Task: estimate the DFT-PBEsol result for the band of the Si-O stretch of OH bonded to Hf and Si (mixed with the C-C stretch of CH3 bonded to C; one mode per cell) at the reacting site after the step O-H* + Hf(OiPr)4 → O-Hf(OiPr)3* + iPrOH on SiO2(101) (α-cristobalite, 4.9 single silanols/nm²) (computational cell 1.6 nm² in area) (remark: such values missed their lab check in r2SCAN+rVV10; another conformer than in r2SCAN+rVV10; the product may have lower forms).
Answer: harmonic vibrational frequency 858 cm⁻¹